Calculated properties

[r2SCAN] Mn5Co6Si (Immm): site moments (Si) = -0.10 μB
[r²SCAN+U] CaMn(SeO4)2 (R-3): site moments (Mn) = 4.31 μB
[r2SCAN] Mo2Cr21C6 (Fm-3m): site moments (C) = 0.02 μB
[r2SCAN] Ca4LaZn5 (P4/mmm, no. 123): site moments (La) = 0.11 μB
[r2SCAN] ordered Zr0.5Ti2.5Co2 (P4/mmm, no. 123): site moments (Zr) = -0.06 μB
[r2SCAN] CaLa2RhO6 (P21/c, no. 14): site moments (Rh) = 0.54 μB
[r2SCAN] CaMn4In8 (I4/mmm): site moments (Ca) = -0.04 μB, site moments (Mn) = 3.89 μB
[r2SCAN] BaNpTiO6 (P-31c, no. 163): site moments (Np) = 1.01 μB, site moments (O) = -0.04 μB
[r2SCAN] Ce2NpN2Se2 (C2/m, no. 12): site moments (Ce) = 0.91 μB, site moments (Np) = 2.48 μB, site moments (N) = -0.12 μB
[r2SCAN] LaSc2Fe (P4/mmm, no. 123): site moments (La) = -0.10 μB, site moments (Sc) = -0.37 μB, site moments (Fe) = 2.28 μB
[r2SCAN] ZrMn2Si2 (I4/mmm, no. 139): site moments (Zr) = -0.13 μB, site moments (Mn) = 2.33 μB, site moments (Si) = -0.06 μB
[r²SCAN+rVV10] Tl3U3PuTe8 (R-3m, no. 166): site moments (U) = 2.56 μB, site moments (Pu) = 5.00 μB
[r2SCAN] Hf2WMn3 (R-3m, no. 166): site moments (Hf) = -0.46 μB, site moments (W) = -0.50 μB, site moments (Mn) = 2.05 μB
[r2SCAN] CuCr4SnSe8 (F-43m): site moments (Cu) = -0.09 μB, site moments (Cr) = 2.97 μB
[r²SCAN+U] K2CuP4O12 (Cc, no. 9): site moments (Cu) = 0.78 μB
[r²SCAN+rVV10] C16H14Cl2CuN4S2 (P21/c, no. 14): site moments (Cu) = 0.57 μB, site moments (Cl) = 0.09 μB
[r2SCAN] MnPdPt2 (P4/mmm, no. 123): site moments (Mn) = 4.09 μB, site moments (Pd) = 0.26 μB, site moments (Pt) = 0.24 μB
[r²SCAN+rVV10] RbNp2Cl7 (Cmmm, no. 65): site moments (Np) = 3.68 μB
[r²SCAN+rVV10] Hg3PuO2F6 (Cmmm, no. 65): site moments (Pu) = 3.50 μB
[r2SCAN] LiCe2O2S2 (C2/m, no. 12): site moments (Ce) = 0.50 μB, site moments (S) = -0.04 μB
[r2SCAN] Pa2CmO6 (P-3m1, no. 164): site moments (Pa) = 0.38 μB
[r2SCAN] HfMn (Pm-3m, no. 221): site moments (Hf) = -0.49 μB, site moments (Mn) = 3.29 μB
[r²SCAN+rVV10] Tl2PuTeSe4 (P2/m, no. 10): site moments (Pu) = 4.35 μB
[r2SCAN] Ni2Rh3Pt4 (C2/m, no. 12): site moments (Ni) = 1.03 μB
[r2SCAN] C14 Nb2Ni3Si: site moments (Nb) = 0.56 μB, site moments (Ni) = 0.56 μB
[r2SCAN] CrNi6Rh (P-6m2, no. 187): site moments (Cr) = 2.85 μB, site moments (Rh) = 1.02 μB
[r2SCAN] Fe2RhSn (F-43m, no. 216): site moments (Rh) = 0.40 μB, site moments (Sn) = -0.05 μB
[r2SCAN] Ni3PtN (Pm-3m): site moments (Ni) = 0.43 μB, site moments (Pt) = 0.29 μB
[r²SCAN+U] NaMn3(CO3)4 (R32, no. 155): site moments (Mn) = 4.03 μB
[r2SCAN] La3AgSi2 (Pnma, no. 62): site moments (Ag) = 0.03 μB
[r2SCAN] Ni6RhPt3 (P21/m, no. 11): site moments (Rh) = 1.02 μB
[r2SCAN] Ti3Ni2Ga4 (C2/m, no. 12): site moments (Ni) = 0.24 μB